Simulation summary

rock-salt YP in Fm-3m, n-type carriers by r²SCAN + spin-orbit coupling (remark: The undoped crystal's own electrons and holes change the coefficient by 10 μV/K or more up to 10²⁰ per cm³ at 300 K, up to 10²⁰ at 600 K and up to 10²⁰ at 900 K, and the second set's often at heavier doping and lower temperature too. Those values hang on the overlap, and on giving electrons and holes the same relaxation time. r2SCAN can close a real gap. HSE06 gives these bands no gap) => 900 K Seebeck coefficient when doped to 1e+18 carriers per cubic centimeter -16 uV/K, 900 K Seebeck coefficient when doped to 1e+19 carriers per cubic centimeter -16 uV/K, 900 K Seebeck coefficient when doped to 1e+20 carriers per cubic centimeter -22 uV/K, 900 K Seebeck coefficient when doped to 1e+21 carriers per cubic centimeter -47 uV/K
monoclinic MgAlO5P in P2_1/c, p-type carriers by r²SCAN + spin-orbit coupling (remark: The holes are so heavy that they may hop rather than move in bands, which the calculation assumes) => 900 K Seebeck coefficient when doped to 1e+18 carriers per cubic centimeter 836 uV/K, 900 K Seebeck coefficient when doped to 1e+19 carriers per cubic centimeter 638 uV/K, 900 K Seebeck coefficient when doped to 1e+20 carriers per cubic centimeter 439 uV/K, 900 K Seebeck coefficient when doped to 1e+21 carriers per cubic centimeter 241 uV/K
orthorhombic MoDyB4 in Pbam, n-type carriers by hybrid DFT (HSE06) => 900 K Seebeck coefficient when doped to 1e+18 carriers per cubic centimeter -43 uV/K, 900 K Seebeck coefficient when doped to 1e+19 carriers per cubic centimeter -170 uV/K, 900 K Seebeck coefficient when doped to 1e+20 carriers per cubic centimeter -311 uV/K, 900 K Seebeck coefficient when doped to 1e+21 carriers per cubic centimeter -144 uV/K
AgAuTe4 in P2/c, electrons by r²SCAN + spin-orbit coupling (remark: The undoped crystal's own electrons and holes change the coefficient by 10 μV/K or more up to 10¹⁹ per cm³ at 300 K, up to 10²⁰ at 600 K and up to 10²⁰ at 900 K, and the second set's often at heavier doping and lower temperature too. Those values, of which some even have their sign reversed, hang on the overlap, and on giving electrons and holes the same relaxation time. r2SCAN can close a real gap. HSE06 gives these bands a gap of 0.05 eV) => 900 K Seebeck coefficient when doped to 1e+18 carriers per cubic centimeter -10 uV/K, 900 K Seebeck coefficient when doped to 1e+19 carriers per cubic centimeter -15 uV/K, 900 K Seebeck coefficient when doped to 1e+20 carriers per cubic centimeter -62 uV/K, 900 K Seebeck coefficient when doped to 1e+21 carriers per cubic centimeter -93 uV/K
orthorhombic SrCl2O6 in Fdd2, n-type carriers by r²SCAN + spin-orbit coupling => 900 K Seebeck coefficient when doped to 1e+18 carriers per cubic centimeter -783 uV/K, 900 K Seebeck coefficient when doped to 1e+19 carriers per cubic centimeter -585 uV/K, 900 K Seebeck coefficient when doped to 1e+20 carriers per cubic centimeter -387 uV/K, 900 K Seebeck coefficient when doped to 1e+21 carriers per cubic centimeter -191 uV/K
LaAg2BiS4 in P2/m, holes by r²SCAN + spin-orbit coupling (remark: The undoped crystal's own electrons and holes change the coefficient by 10 μV/K or more up to 10¹⁹ per cm³ at 900 K, and the second set's often at heavier doping and lower temperature too. Those values hang on the gap, and on giving electrons and holes the same relaxation time. r2SCAN usually makes a gap too narrow. HSE06 gives these bands a gap of 1.05 eV) => 900 K Seebeck coefficient when doped to 1e+18 carriers per cubic centimeter 242 uV/K, 900 K Seebeck coefficient when doped to 1e+19 carriers per cubic centimeter 490 uV/K, 900 K Seebeck coefficient when doped to 1e+20 carriers per cubic centimeter 315 uV/K, 900 K Seebeck coefficient when doped to 1e+21 carriers per cubic centimeter 136 uV/K
monoclinic ordered ZnSnSb0.5As1.5 in C2, p-type carriers by HSE06 + spin-orbit coupling => 900 K Seebeck coefficient when doped to 1e+18 carriers per cubic centimeter 137 uV/K, 900 K Seebeck coefficient when doped to 1e+19 carriers per cubic centimeter 366 uV/K, 900 K Seebeck coefficient when doped to 1e+20 carriers per cubic centimeter 205 uV/K, 900 K Seebeck coefficient when doped to 1e+21 carriers per cubic centimeter 90 uV/K
monoclinic Sn3In2S7 in P2_1/m, n-type carriers by r²SCAN + spin-orbit coupling (remark: The undoped crystal's own electrons and holes change the coefficient by 10 μV/K or more up to 10¹⁸ per cm³ at 600 K and up to 10¹⁹ at 900 K, and the second set's often at heavier doping and lower temperature too. Those values hang on the gap, and on giving electrons and holes the same relaxation time. r2SCAN usually makes a gap too narrow. HSE06 gives these bands a gap of 1.02 eV) => 900 K Seebeck coefficient when doped to 1e+18 carriers per cubic centimeter -130 uV/K, 900 K Seebeck coefficient when doped to 1e+19 carriers per cubic centimeter -397 uV/K, 900 K Seebeck coefficient when doped to 1e+20 carriers per cubic centimeter -285 uV/K, 900 K Seebeck coefficient when doped to 1e+21 carriers per cubic centimeter -102 uV/K
rhombohedral ZrS2 in R-3m, p-type carriers by HSE06 + spin-orbit coupling => 900 K Seebeck coefficient when doped to 1e+18 carriers per cubic centimeter 705 uV/K, 900 K Seebeck coefficient when doped to 1e+19 carriers per cubic centimeter 507 uV/K, 900 K Seebeck coefficient when doped to 1e+20 carriers per cubic centimeter 310 uV/K, 900 K Seebeck coefficient when doped to 1e+21 carriers per cubic centimeter 133 uV/K
orthorhombic MgSiN2, p-type carriers by HSE06 + spin-orbit coupling => 900 K Seebeck coefficient when doped to 1e+18 carriers per cubic centimeter 783 uV/K, 900 K Seebeck coefficient when doped to 1e+19 carriers per cubic centimeter 585 uV/K, 900 K Seebeck coefficient when doped to 1e+20 carriers per cubic centimeter 387 uV/K, 900 K Seebeck coefficient when doped to 1e+21 carriers per cubic centimeter 196 uV/K
Mg2Pb in Fm-3m, holes by r²SCAN + spin-orbit coupling (remark: The undoped crystal's own electrons and holes change the coefficient by 10 μV/K or more up to 10²⁰ per cm³ at 300 K, up to 10²⁰ at 600 K and up to 10²⁰ at 900 K, and the second set's often at heavier doping and lower temperature too. Those values, of which some even have their sign reversed, hang on the overlap, and on giving electrons and holes the same relaxation time. r2SCAN can close a real gap. HSE06 gives these bands no gap) => 900 K Seebeck coefficient when doped to 1e+18 carriers per cubic centimeter -83 uV/K, 900 K Seebeck coefficient when doped to 1e+19 carriers per cubic centimeter -79 uV/K, 900 K Seebeck coefficient when doped to 1e+20 carriers per cubic centimeter -41 uV/K, 900 K Seebeck coefficient when doped to 1e+21 carriers per cubic centimeter 60 uV/K
Bi2O3 in P63mc, electrons by HSE06 + spin-orbit coupling => 900 K Seebeck coefficient when doped to 1e+18 carriers per cubic centimeter -624 uV/K, 900 K Seebeck coefficient when doped to 1e+19 carriers per cubic centimeter -427 uV/K, 900 K Seebeck coefficient when doped to 1e+20 carriers per cubic centimeter -242 uV/K, 900 K Seebeck coefficient when doped to 1e+21 carriers per cubic centimeter -95 uV/K
K2ZnF4 in I4/mmm, electrons by r²SCAN + spin-orbit coupling => 900 K Seebeck coefficient when doped to 1e+18 carriers per cubic centimeter -554 uV/K, 900 K Seebeck coefficient when doped to 1e+19 carriers per cubic centimeter -357 uV/K, 900 K Seebeck coefficient when doped to 1e+20 carriers per cubic centimeter -172 uV/K
triclinic KMgH9C2O10 in P-1, n-type carriers by r²SCAN + spin-orbit coupling => 900 K Seebeck coefficient when doped to 1e+18 carriers per cubic centimeter -569 uV/K, 900 K Seebeck coefficient when doped to 1e+19 carriers per cubic centimeter -372 uV/K, 900 K Seebeck coefficient when doped to 1e+20 carriers per cubic centimeter -185 uV/K, 900 K Seebeck coefficient when doped to 1e+21 carriers per cubic centimeter -49 uV/K
monoclinic Hg2As3Br in C2/c, p-type carriers by r²SCAN + spin-orbit coupling (remark: The undoped crystal's own electrons and holes change the coefficient by 10 μV/K or more up to 10¹⁸ per cm³ at 900 K, and the second set's often at heavier doping and lower temperature too. Those values hang on the gap, and on giving electrons and holes the same relaxation time. r2SCAN usually makes a gap too narrow. HSE06 gives these bands a gap of 1.45 eV) => 900 K Seebeck coefficient when doped to 1e+18 carriers per cubic centimeter 685 uV/K, 900 K Seebeck coefficient when doped to 1e+19 carriers per cubic centimeter 529 uV/K, 900 K Seebeck coefficient when doped to 1e+20 carriers per cubic centimeter 334 uV/K, 900 K Seebeck coefficient when doped to 1e+21 carriers per cubic centimeter 152 uV/K
CdZn2O3 in Cc, holes by HSE06 + spin-orbit coupling => 900 K Seebeck coefficient when doped to 1e+18 carriers per cubic centimeter 806 uV/K, 900 K Seebeck coefficient when doped to 1e+19 carriers per cubic centimeter 608 uV/K, 900 K Seebeck coefficient when doped to 1e+20 carriers per cubic centimeter 410 uV/K, 900 K Seebeck coefficient when doped to 1e+21 carriers per cubic centimeter 217 uV/K
CsAu(NH3) in C2/c, holes by HSE06 + spin-orbit coupling => 900 K Seebeck coefficient when doped to 1e+18 carriers per cubic centimeter 558 uV/K, 900 K Seebeck coefficient when doped to 1e+19 carriers per cubic centimeter 408 uV/K, 900 K Seebeck coefficient when doped to 1e+20 carriers per cubic centimeter 213 uV/K, 900 K Seebeck coefficient when doped to 1e+21 carriers per cubic centimeter 60 uV/K
high-pressure clinoenstatite (MgSiO3) in C2/c, p-type carriers by r²SCAN + spin-orbit coupling => 900 K Seebeck coefficient when doped to 1e+18 carriers per cubic centimeter 811 uV/K, 900 K Seebeck coefficient when doped to 1e+19 carriers per cubic centimeter 613 uV/K, 900 K Seebeck coefficient when doped to 1e+20 carriers per cubic centimeter 414 uV/K, 900 K Seebeck coefficient when doped to 1e+21 carriers per cubic centimeter 215 uV/K
KBe2(BO3)F2 in R-3c, holes by r²SCAN + spin-orbit coupling => 900 K Seebeck coefficient when doped to 1e+18 carriers per cubic centimeter 835 uV/K, 900 K Seebeck coefficient when doped to 1e+19 carriers per cubic centimeter 637 uV/K, 900 K Seebeck coefficient when doped to 1e+20 carriers per cubic centimeter 438 uV/K, 900 K Seebeck coefficient when doped to 1e+21 carriers per cubic centimeter 242 uV/K
triclinic FeSi4P4 in P1, p-type carriers by r²SCAN + spin-orbit coupling (remark: The undoped crystal's own electrons and holes change the coefficient by 10 μV/K or more up to 10¹⁸ per cm³ at 900 K, and the second set's often at heavier doping and lower temperature too. Those values hang on the gap, and on giving electrons and holes the same relaxation time. r2SCAN usually makes a gap too narrow. HSE06 gives these bands a gap of 1.76 eV) => 900 K Seebeck coefficient when doped to 1e+18 carriers per cubic centimeter 650 uV/K, 900 K Seebeck coefficient when doped to 1e+19 carriers per cubic centimeter 637 uV/K, 900 K Seebeck coefficient when doped to 1e+20 carriers per cubic centimeter 441 uV/K, 900 K Seebeck coefficient when doped to 1e+21 carriers per cubic centimeter 246 uV/K
cubic Ti4Pd3CaO12 in Im-3, p-type carriers by HSE06 + spin-orbit coupling (remark: The holes are so heavy that they may hop rather than move in bands, which the calculation assumes) => 900 K Seebeck coefficient when doped to 1e+18 carriers per cubic centimeter 856 uV/K, 900 K Seebeck coefficient when doped to 1e+19 carriers per cubic centimeter 658 uV/K, 900 K Seebeck coefficient when doped to 1e+20 carriers per cubic centimeter 459 uV/K, 900 K Seebeck coefficient when doped to 1e+21 carriers per cubic centimeter 261 uV/K
CuPt-type In0.5Ga0.5As, p-type carriers by HSE06 + spin-orbit coupling => 900 K Seebeck coefficient when doped to 1e+18 carriers per cubic centimeter -31 uV/K, 900 K Seebeck coefficient when doped to 1e+19 carriers per cubic centimeter 366 uV/K, 900 K Seebeck coefficient when doped to 1e+20 carriers per cubic centimeter 225 uV/K, 900 K Seebeck coefficient when doped to 1e+21 carriers per cubic centimeter 96 uV/K
Ba3SrSi2 in Pmc21, electrons by HSE06 + spin-orbit coupling => 900 K Seebeck coefficient when doped to 1e+18 carriers per cubic centimeter -224 uV/K, 900 K Seebeck coefficient when doped to 1e+19 carriers per cubic centimeter -356 uV/K, 900 K Seebeck coefficient when doped to 1e+20 carriers per cubic centimeter -214 uV/K, 900 K Seebeck coefficient when doped to 1e+21 carriers per cubic centimeter -99 uV/K
cubic CrAg3O4F in P-43m, n-type carriers by HSE06 + spin-orbit coupling => 900 K Seebeck coefficient when doped to 1e+18 carriers per cubic centimeter -824 uV/K, 900 K Seebeck coefficient when doped to 1e+19 carriers per cubic centimeter -626 uV/K, 900 K Seebeck coefficient when doped to 1e+20 carriers per cubic centimeter -428 uV/K, 900 K Seebeck coefficient when doped to 1e+21 carriers per cubic centimeter -237 uV/K